DFT results

zinc thiogallate [P-42m], native Ga interstitial
functional: r2SCAN with HSE06 band edges
no. of unpaired e⁻ (charge +3): 0.00
no. of unpaired e⁻ (charge +1): 0.00
no. of unpaired e⁻ (charge 0): 1
no. of unpaired e⁻ (charge -1): 0.00

Ag2Mn3V3O12 [C2/c], (010)-oriented surface, top layer AgO2 (out of Ag4O4), then 2 O
functional: r2SCAN
work function φ: 6.07 eV

m-hafnium oxide, Li-N pair (Li_i–N_O)
functional: r2SCAN
metastable charge-state transition level (4+/3+) referenced to the VBM: 0.33 eV
metastable charge-state transition level (2+/+) referenced to the VBM: 0.50 eV
metastable charge-state transition level (+/0) referenced to the VBM: 0.74 eV
metastable acceptor ionization energy (0/-): 4.83 eV

θ-Al2O3 [C2/m], interstitial O, in the growth that favours it most
functional: r2SCAN with HSE06 band edges
remark: further charges may be stable
defect formation energy at the valence band maximum (q = 0): 3.57 eV
defect formation energy at the valence band maximum (q = -1): 6.76 eV
defect formation energy at the valence band maximum (q = -2): 10.17 eV